PBEsol on HSE06 geometries gives In on Si's site next to Se on Si's site in diamond cubic Si [Fd-3m] (charge 0, spin 1/2, about C3v symmetry, nucleus: Si with 3 Si at 2.34 Å and 1 Se at 2.48 Å, with the most spin, mean of 3 alike) (remark: probably depends on the cell's size; the isotropic part lacks core polarization) an A_iso(²⁹Si) of -19.8 MHz and an anisotropic HF interaction constant b for ²⁹Si (defined by A∥ = a + 2b) of -10.3 MHz.
hybrid DFT (HSE06) predicts that the N-Ti pair (N_i–Ti_Si) in 4H-carborundum (4H polytype, charge +2, spin 1/2, on the quasi-cubic site of Si, about Cs symmetry, nucleus: Si with 4 C at 1.84 to 1.90 Å, 2.69 Å from the atom with the most spin, mean of 2 alike) (remark: the isotropic part lacks core polarization) has an A_iso(²⁹Si) of -57.6 MHz and an anisotropic HF interaction constant b for ²⁹Si (defined by A∥ = a + 2b) of -14.1 MHz.